First-principles data

Compound	Space group	System	Functional	Remark	Result
α-quartz silica	-	complex of a substitutional As impurity at the Si site and a substitutional F impurity at the O site (AsSi–FO), net charge -2 e	DFT (r2SCAN)	such values missed their lab check	initial-state O 1s BE shift vs. pristine bulk (one atom, 2.4 Å from defect center) -3.00 eV; initial-state O 1s BE shift vs. pristine bulk (one atom, 2.5 Å from defect center) -1.79 eV; initial-state O 1s BE shift vs. pristine bulk (one atom, 2.7 Å from defect center) -1.86 eV; initial-state O 1s BE shift vs. pristine bulk (one atom, 3.5 Å from defect center) -1.34 eV; initial-state O 1s BE shift vs. pristine bulk (one atom, 3.6 Å from defect center) -1.98 eV; initial-state ΔBE(O 1s) w.r.t. perfect crystal (one atom at r = 3.8 Å from defect center, 3rd highest value of 3 site types at this r) -2.24 eV
m-hafnium oxide	-	complex of a substitutional C impurity at the O site and H at an interstitial site (C_{O}–H_{i}), charge state +1, at the O site coordinated by 3 Hf at 2.04–2.14 Å	DFT (r2SCAN)	such values missed their lab check	initial-state O 1s BE shift vs. pristine bulk (one atom, 1.7 Å from defect center) 1.84 eV; initial-state O 1s BE shift vs. pristine bulk (one atom, 2.4 Å from defect center) -0.05 eV; initial-state contribution to the O 1s XPS binding-energy shift from the pristine crystal, averaged over 2 atoms 2.6 Å from the defect centre 0.22 eV; initial-state O 1s BE shift vs. pristine bulk (one atom, 2.7 Å from defect center) 0.28 eV; initial-state O 1s core-level binding-energy shift relative to the perfect crystal (single atom 2.9 Å from the defect center, lower value of the 2 inequivalent sites at that distance) 0.18 eV; O 1s BE(defective) − BE(pristine), initial state only, single atom, higher-valued of 2 kinds of site at 2.9 Å from the defect centre 0.48 eV
HfZrO4 (HZO)	Pc, No. 7	O vacancy (VO), polar orthorhombic, layer-by-layer Hf/Zr ordering on (001), defect charge -2, O site (nearest neighbors: 2 Hf at 2.13–2.25 Å, 2 Zr at 2.13–2.26 Å)	DFT (r2SCAN)	such values missed their lab check	initial-state O 1s BE shift vs. pristine bulk (one atom, 2.9 Å from defect center) -0.26 eV; initial-state O 1s core-level binding-energy shift relative to the perfect crystal (single atom 3.4 Å from the defect center, lower value of the 2 inequivalent sites at that distance) -0.49 eV; O 1s BE(defective) − BE(pristine), initial state only, single atom, higher-valued of 2 kinds of site at 3.4 Å from the defect centre -0.41 eV; initial-state O 1s BE shift vs. pristine bulk (one atom, 3.5 Å from defect center) -0.39 eV; initial-state O 1s core-level binding-energy shift relative to the perfect crystal (single atom 3.6 Å from the defect center, lower value of the 2 inequivalent sites at that distance) -0.37 eV; O 1s BE(defective) − BE(pristine), initial state only, single atom, higher-valued of 2 kinds of site at 3.6 Å from the defect centre -0.28 eV